Simulation summary

bismuth tungsten oxide Bi6WO12 in R-3, +1.5% shear deformation between [1-100] and [11-20] by r²SCAN → mean distance to the closest neighbouring atom 2.072 angstrom, shortest Bi–X distance (X in the first shell) 2.154 angstrom, largest Bi–ligand distance in the first coordination shell 2.965 angstrom